Computed values

Within RPBE//rev-vdW-DF2, the reaction TiCl4* → TiCl3* + Cl* on Al-terminated γ-TiAl(110) precovered with 6.6 C2H5 per nm² (1.37 nm² cell) (remark: the saddle has no imaginary mode on a rigid slab; the surface itself rearranges; the layer rearranges into a higher form than its reference, and a lower one may exist; may include a further rebuilding of the surface) is found to have a saddle-point energy with respect to the gaseous reactant of 2.64 eV.

An O atom (bonded to C, and to 2 La of the surface) of intact adsorbed HCOOH on bare hexagonal La2O3(0001) (coverage 0.83 per nm²) was studied in HSE06 ΔSCF on r2SCAN+rVV10 geometries (remark: its lab check passed, but had no case like this; the substrate's O line converged slowly; at best metastable, as a reacted form is lower; a bond of the surface opens; a little less sure, as it converged slowly), where its O 1s BE shift from the substrate signal equals 2.05 eV.

Within B3LYP-D4/C-PCM with no outer waters, the [Ir(C3H4N2)(H2O)5]3+ cation in aqueous media (octahedral, singlet, ligand bound by 1 ring N, protonated at ring N; ligand, in any protonation state: pyrazole) is found to have a maximum harmonic vibrational wavenumber of 3767 cm-1.

Within HSE06 (relaxed in HSE06), interstitial H in amorphous In-Si-O with an In/Si atomic ratio of 5/1 (155-atom model no. 6) (remark: a learned potential made the glass; not checked against measurements; the RPA puts such levels lower in energy) is found to have an energy below the CB edge at which the formation energies of the most stable +1 site and the most stable -1 site cross (hydride only for charge -1) of -1.09 eV and a CTL (+1/-1) depth from the CBM, most stable site at each charge of -0.52 eV.

substitutional F at the O site in amorphous InGaZnO4 quenched at 270 K/ps was studied in DD-PBE0 (remark: a learned potential made the glass; not checked against measurements; a lower hop is often missed; one hop doesn't show how mobile it is), where its σ over sites of the minimum single-hop migration barrier, F at q = +1 equals 0.59 eV.

A gain peak (mostly the O-H stretch of hydrogen-bonded OH bonded to Si; the higher in wavenumber of 2 such) in the infrared difference spectrum (after less before, reacting groups only, field normal to the surface, 20 cm-1 line width) of the step O-H* + O-Hf(OH)3* → (O)2Hf(OH)2* + H2O (earlier: HfCl4 binds at O-H and loses Cl as HCl, then H2O replaces the grafted group's Cl with OH, releasing HCl (three times)) on SiO2 (amorphous, surface OH: 4.1 nm⁻²) (supercell cross-section 1.5 nm²) was studied in r2SCAN+rVV10 (remark: such values missed their lab check in r2SCAN+rVV10; one small patch, and a learned potential made the glass; the product may have lower forms), where its harmonic frequency ω equals 3422 cm-1.

Within HSE06, O interstitial near the amorphous HfO2/amorphous Al2O3 interface (depth 5.5 Å in amorphous Al2O3 measured from interface 1, bonds to 1 Al and 1 O in the +1 charge state and to 3 Al in the -2 state, Fermi energy at the VBM of a-HfO2, referenced to molecular O2) (remark: one site in one model; not checked against measurements) is found to have a defect formation energy in charge state +1 of 0.36 eV, a defect formation energy in charge state 0 of 1.42 eV and a defect formation energy in charge state -1 of 3.20 eV.

The band of the symmetric B-H stretch of BH2 bonded to Si (one mode per cell) at the reacting site after the step BH3(g) → BH2* + H* (at the two atoms of one dimer (bare Si and bare Si)) on clean Si0.25Ge0.75(001)(2×1) (supercell cross-section 2.5 nm²) was studied in r2SCAN+rVV10 (remark: the product may have lower forms), where its harmonic frequency ω equals 2557 cm-1, its anharmonicity-corrected wavenumber (Morse model) equals 2457 cm-1 and its harmonic frequency of the deuterated isotopologue (D replacing H) equals 1850 cm-1.